Calculated properties

[r²SCAN+rVV10] Q³ α-cristobalite SiO2(101) surface (4.9 SiOH nm⁻²), band of the bend of OH bonded to Si (mixed with the Si-O stretch of OH bonded to Si; the lower in wavenumber of 2 such; one mode per cell) at the reacting site after the step O-Hf(C5H5)(OH)2* + H2O → O-Hf(OH)3* + CpH (earlier: HfCp(NMe2)3 binds at O-H and loses NMe2 as HNMe2, then H2O replaces the grafted group's NMe2 with OH, releasing HNMe2 (twice)), 1.6 nm² supercell (remark: the product may have lower forms): proportion of the band due to the named motion = 69 %
[RPBE] single ruthenium adatom on ruthenium (0001) with a quarter-monolayer chlorine coverage (remark: the same calculation in r2SCAN+rVV10 missed its lab check on metal adatoms; the adatom is metastable, as it's lower once it enters or rearranges the surface; the added element's arrangement is assumed): E_ads (vs. isolated atom, negative = bound) = -4.883 eV
[PBEsol on HSE06 geometries] rutile TiO2 (space group P4_2/mnm), Mn_Ti, charge -1, spin 2, about D2h symmetry, nucleus: Ti with 6 O at 1.89 to 2.00 Å, 2.9 Å from the atom with the most spin, mean of 2 alike (remark: not checked against measurements): e²qQ/h of ⁴⁷Ti = -18.6 MHz
[r2SCAN] V_O complex with 2 N replacing 2 neighboring O, near the a-HfO2/a-In2O3 interface, 2.0 Å from interface 1 on the amorphous HfO2 side (remark: one site in one model; a lower state of another sort isn't counted; a lower structure may be missing; the defect moves or rebonds away from this site; a nearby site is lower; an unsure charge correction; not checked against measurements): energy of the passivating reaction with atom exchange against N2 and O2 molecules (negative when exothermic), Fermi level mid-gap in amorphous In2O3 = 7.02 eV
[r²SCAN ΔSCF on r²SCAN+rVV10 geometries] RuAl(110) (clean surface), C atom (bonded to H, 2 C and Pt, and to Al of the surface) of intact adsorbed Pt(MeCp)Me3, adsorbed at an areal density of 1.00/nm² (remark: not checked against measurements; partly dissociated, with a bond stretched by over 18%; at best metastable, as a reacted form is lower): core-level C 1s binding-energy shift (relative to C bonded to H, 2 C and Pt in gaseous Pt(MeCp)Me3, 1.42, 1.43 and 2.33 Å from its heavy neighbours, after adding the adsorbate-free surface's work function) = -1.62 eV, initial-state part of the C 1s shift (relative to C bonded to H, 2 C and Pt in gaseous Pt(MeCp)Me3, 1.42, 1.43 and 2.33 Å from its heavy neighbours, after adding the adsorbate-free surface's work function) = 0.79 eV, final-state (screening) part of the C 1s shift (relative to C bonded to H, 2 C and Pt in gaseous Pt(MeCp)Me3, 1.42, 1.43 and 2.33 Å from its heavy neighbours, after adding the adsorbate-free surface's work function) = -2.41 eV
[rev-vdW-DF2] surface reaction Si3H8* → SiH3SiHSiH3* + H* on silicon-terminated tetragonal WSi2(112) precovered with 4.0 N(CH3)2/nm², 1.24 nm² surface supercell (remark: not checked against measurements): reaction energy at infinite separation of the adsorbed species = -0.30 eV
[transition-state theory with Eckart tunneling on ωB97M-V//ωB97X-D3(BJ)] the gas-phase silylation WH2Cp2 + Si2Cl6 → WH(SiCl3)Cp2 + SiHCl3 (remark: not checked against measurements; part of the path wasn't followed, so the barrier may be higher): log₁₀ of the rate coefficient in cm³ molecule⁻¹ s⁻¹ at 100 °C in the high-pressure limit = -27.0, log₁₀ of the rate coefficient in cm³ molecule⁻¹ s⁻¹ at 200 °C in the high-pressure limit = -24.7, log₁₀ of the rate coefficient in cm³ molecule⁻¹ s⁻¹ at 300 °C in the high-pressure limit = -23.2, log₁₀ of the rate coefficient in cm³ molecule⁻¹ s⁻¹ at 400 °C in the high-pressure limit = -22.1
[r2SCAN] amorphous In-Ga oxide (In:Ga = 1:5), O atom (bonded to 4 Ga; to 3 Ga without the defect; 3.50 Å from the defect) at an O vacancy with one H 3.2 Å away (charge -1; as H on metal; the missing O was bonded to 3 Ga; the metals nearest to the vacant site are Ga at 1.6 Å, In at 1.8 Å, Ga at 2.1 Å, Ga at 3.1 Å and Ga at 3.4 Å) (remark: not checked against measurements; a learned potential made the glass; metals trap two of the electrons, and in HSE06 such forms are almost never as stable as charge +1; without the cell's charged background, about 0.2 eV higher per unit of positive charge; with the core hole its sign may differ): initial-state O 1s core-level binding energy shift relative to the O average in the defect-free film = 0.35 eV, O 1s BE shift (initial state only, same atom, defective minus pristine) = 0.01 eV
[rev-vdW-DF2] single Ga adatom on a WSe2 monolayer (remark: the same calculation in r2SCAN+rVV10 missed its lab check on metal adatoms): E_ads (vs. isolated atom, negative = bound) = -0.977 eV
[ωB97M-V//ωB97X-D3(BJ)] gaseous Zr(OMe)4(PH3), name: tetramethoxo(phosphine)zirconium (remark: the ion is at best metastable): root-mean-square orbital radius r_rms of the excess electron (relaxed anion) = 2.4 Å
[DD-PBE0 on HSE06 geometries] ZrHfO4 (space group Pc), W_Hf-V_Hf pair, polar orthorhombic phase, Hf and Zr in alternate (001) planes, charge -1, spin 1/2, about C1 symmetry, nucleus: Hf with 7 O at 2.02 to 2.29 Å, 3.26 Å from the atom with the most spin (remark: this charge is never the stable one): Voronoi atomic spin population ρ = -0.002 electrons
[DD-PBE0] interstitial H in a non-crystalline In-Ga-Zn mixed oxide (In:Ga:Zn = 10:1:1 by moles of metal), averaged across sites (remark: a learned potential made the glass; not checked against measurements; some of its traps are shallow in r2SCAN, and may ionise in a larger cell): E(OH beside 2 trapped e⁻) − E(hydride) at charge -1 = -0.30 eV
[r2SCAN] V_O+NH defect near the interface of an Al2O3 layer on Si(001), 0.2 Å from the upper (001) face of Si, interface 1, into amorphous Al2O3 (remark: one site in one model; not checked against measurements): passivation energy relative to molecular N2 and H2, E_F at Si mid-gap, negative when exothermic = -2.07 eV, ΔE_pass for NH3 → H2 passivation (exothermic < 0), E_F at midgap of Si = -1.08 eV
[LDA] rutile cell of 16 TiO2 formula units in which 1 La and 1 V occupy Ti sites, lowest-energy arrangement identified, zero stress, space group P1, ideal rutile cell setting with a ≤ b (remark: not checked against measurements; the rutile cell is partly reconstructed; the rutile cell can't hold a distortion that may lower it): length of lattice vector a = 4.586 Å, b lattice parameter = 4.588 Å, cell length c = 2.974 Å, V per formula unit = 31.28 Å³, maximum deviation of the cell angles from 90° = 0.9 degrees
[HSE06] 4H-SiC, C_Si-N_C pair, 4H polytype, charge 0, spin 1/2, on the hexagonal site of C and the quasi-cubic site of Si, about Cs symmetry, nucleus: Si with 4 C at 1.88 to 1.94 Å, 3.05 Å from the atom with the most spin, mean of 2 alike (remark: the isotropic part lacks core polarization): eigenvalue of A(²⁹Si) closest to zero = -17.5 MHz, median-magnitude eigenvalue of A(²⁹Si) = -18.3 MHz, silicon-29 hyperfine interaction along the principal axis of strongest coupling = -23.8 MHz
[r2SCAN] alpha-Al2O3 (space group R-3c), Cl on O's site next to Ge on Al's site, in its lowest form at each charge (remark: not checked against measurements): lowest principal value of the elastic dipole tensor for q = -2, E_F = E_VBM (positive = expansive) = 32.2 eV, intermediate principal value of the elastic dipole tensor (positive = expansive) for charge state -2, Fermi level at the VBM = 54.6 eV, highest elastic dipole principal value for the defect with charge -2, Fermi level at the top of the valence band (expansion positive) = 62.2 eV
[transition-state theory on HSE06-D3(BJ)//r²SCAN+rVV10 with a ωB97M-V cluster correction] β-Si3N4(0001) functionalized with 6.0 NH2 and 6.0 NH per square nanometer, reaction N-H* + SiHMe3 → N-SiMe3* + H2 (first ligand exchange), 1.50 nm² surface cell (remark: r2SCAN+rVV10 missed its lab check on barriers): log10 k for the surface reaction of the adsorbed reactant (k in s⁻¹, 300 °C) = -3.8, log10 k for the surface reaction of the adsorbed reactant (k in s⁻¹, 400 °C) = -1.6
[r²SCAN-D4//ωB97X-D3(BJ)] gas-phase insertion MoHCp(CO)3 + SiF2 → Mo(SiHF2)Cp(CO)3 (remark: the same calculation in ωB97M-V missed its lab check on transition metals' reaction enthalpies): enthalpy of reaction at 298 K = -203.0 kJ/mol
[PBEsol on HSE06 geometries] A-La2O3, N_O-V_O pair, charge 0, spin 1/2, on the O site with 6 La at a mean 2.73 Å and the O site with 4 La at a mean 2.39 Å, about Cs symmetry, nucleus: La with 6 O at 2.30 to 2.74 Å, 5.66 Å from the atom with the most spin (remark: the isotropic part lacks core polarization): ¹³⁹La isotropic hyperfine coupling constant = 123 MHz, axial component T of the ¹³⁹La A-tensor (A∥ = a_iso + 2T) = 18.4 MHz
[r²SCAN+rVV10//rev-vdW-DF2] reaction Rh(Cp)* → Rh(cyclo[CCHCHCHCH])* + H* on Al/Rh-terminated RhAl(110) precovered with 4.9 AlCl per nm², 1.01 nm² surface supercell (remark: this method puts whole depositions too far uphill; an adsorbed state may be short-lived): reaction energy at infinite separation of the adsorbed species = 0.75 eV
[r2SCAN] HfC (space group Fm-3m), vacancy-assisted Si migration, substitutional on the C site, paired with V_C: Bader atomic charge of silicon in the transition-state configuration = -0.33 e, transition-state silicon magnetic moment = 0 Bohr magnetons, saddle-point relaxation volume = 19.3 Å³, minimum Si-C distance at the transition state = 1.83 Å
[r2SCAN] (101) twin boundary in monoclinic HfO2 with Zr substituted on a Hf site, substituting on the most open Hf site, charge 0, one solute atom per 0.82 nm² (remark: not checked against measurements): E_seg vs. substitutional solute in bulk HfO2 (E_seg < 0: segregation favored) = -0.05 eV
[HSE06] monoclinic ZrO2 (space group P21/c), C on O's site next to Si on Zr's site, in its lowest form at each charge (remark: not checked against measurements): relaxation volume in charge state -2 with the Fermi level at the valence band maximum = 7.5 Å³, relaxation volume in charge state -2 with the Fermi level at the conduction band minimum = 8.6 Å³, change in formation energy per unit tensile biaxial strain in the (001) plane for charge state -2 with the Fermi level at the valence band maximum = -48 meV/%, dE_f/dε (uniaxial stress ∥ [100], tensile ε > 0, q = -2, E_F = E_VBM) = -97 meV/%
[ωB97X-D3(BJ)] gas-phase ligand exchange Rh(EtCp)(cod) + AlH3 → RhH(cod) + AlH2(EtCp), cod: 1,5-cyclooctadiene: Rh–H internuclear separation for the new bond in the first-listed product = 1.59 Å, Mayer bond order (MBO) of the newly formed Rh–H bond in the first product = 0.89, Hirshfeld atomic charge of rhodium in product 1 = 0.26 e, interatomic distance R(Al-C) of the newly created bond in the second product = 2.22 Å, MBO of the newly formed Al–C bond in product 2 = 1.87, Hirshfeld partial charge q(Al) in the second product = 0.39 e
[r²SCAN-D4//ωB97X-D3(BJ)] gas-phase dissociation CoCp(CO)(OH2) → CoCp(CO) + H2O (remark: not checked against measurements; a ground state's spin is unsure): BDE at 0 K = 0.30 eV
[r2SCAN] wurtzite GaN (space group P63mc), P on N's site next to a vacancy of N, charge +1, C1 symmetry, atom: the defect's P, with 4 Ga as neighbours: ω_E (stiffest axis, all other atoms clamped) = 441 cm-1, middle principal Einstein frequency of the atom with the rest of the lattice held fixed = 434 cm-1, lowest principal Einstein frequency of the atom with the rest of the lattice held fixed = 408 cm-1
[harmonic transition-state theory on rev-vdW-DF2] the reaction Ni(CH2CHCH2)2* → Ni(CH2CHCH2)(CH2CHCH)* + H* on Ni/Si-terminated NiSi(111) precovered with 7.8 Ni per nm², 1.16 nm² cell (remark: this method missed its lab check on clean surfaces' barriers; an adsorbed state may be short-lived; the barrier may be far too high, as the path may not begin at the reactant's lowest pose; a lower path, on which other bonds change too, may exist; may be too fast, as any rise to the separated fragments isn't counted): log10 of the forward rate constant in s⁻¹ at 200 °C = 2.0, log10 of the forward rate constant in s⁻¹ at 300 °C = 3.8, log10 of the forward rate constant in s⁻¹ at 400 °C = 5.1
[ωB97X-D3(BJ)] transition state of the gas-phase abstraction Sc(N(CH3)2)3 + CH3 → Sc(CH3NCH2)(N(CH3)2)2 + CH4, reaction path with spin multiplicity 2: bond-breaking C···H distance = 1.25 Å, breaking-bond C-H MBO = 0.62, r_C–H (forming bond) = 1.72 Å, Mayer bond order of the forming C-H bond = 0.25
[r²SCAN molecular dynamics] Mo(110) with 0.5 ML O in threefold hollows, (2×1), one impact of a neutral 35 eV Ar atom, normal incidence (θ = 0°), target point 0.1 Å from the highest Mo atom, passing 1.77 Å from O 1.1 Å above the top and 1.78 Å from O 1.1 Å above the top, slab held at 0 K, depth below the uppermost host atom (negative values above it) (remark: one trajectory, not a mean): kinetic energy (KE) of the bombarding particle after 33.9 fs = 8.88 eV, kinetic energy (KE) of the bombarding particle after 43.3 fs = 10.35 eV, kinetic energy (KE) of the bombarding particle after 52.4 fs = 10.64 eV, kinetic energy (KE) of the bombarding particle after 61.5 fs = 10.68 eV, kinetic energy (KE) of the bombarding particle after 79.6 fs = 10.71 eV, kinetic energy (KE) of the bombarding particle after 88.6 fs = 10.72 eV
[PBEsol + defect scattering theory] NiAl3 (space group Pnma), N_i-V_Al pair, Al vacancy at Wyckoff 4c (remark: not checked against measurements; a host atom left its site as it relaxed): direction-averaged residual resistivity per atomic percent in the dilute limit = 45.0 μΩ cm per at.%
[DD-RSH-CAM + a hydrogenic model with r²SCAN's band mass] Zn3MgSe4 (space group P-43m), Al_Mg, ordered alloy (remark: this method missed its lab check): (0/1+) thermodynamic transition level above the valence band edge = 3.34 eV, (0/1+) thermodynamic transition level below the conduction band edge = 0.03 eV
[rev-vdW-DF2//r²SCAN+rVV10] GaAs (110) surface, bare before adsorption, with 4.4 × 10¹⁴ H atoms/cm² adsorbed, removal of one surface atom as GaH3(g), surface unit cell of 1.35 nm² (remark: not checked against measurements; an upper bound): minimum removal energy over the sites sampled, any ligands coming from the surface = 3.64 eV